Calculated properties

Compound  Space group  Theory  Remark  Result  measured
cubic BAs  -  AM05  -  ⟨ε∞⟩ 9.796; long-wavelength index of refraction (isotropic average) 3.130; linear birefringence (e-ray index minus o-ray index) 0.000  refractive index 3.29 (zincblende, 298 K)
BaCa2I5Br  #8  DFT (PBEsol)  -  ⟨ε∞⟩ 3.687; long-wavelength index of refraction (isotropic average) 1.920  -
KTlSn2Br6  #146  DFT (r2SCAN)  doubtful: it relaxed to a cell whose proportions differ from the given one's by over 8%  ⟨ε∞⟩ 3.981; long-wavelength index of refraction (isotropic average) 1.995  -
Zn4SeS2Te  #8  DFT (r2SCAN)  doubtful  ⟨ε∞⟩ 6.260; long-wavelength index of refraction (isotropic average) 2.502  -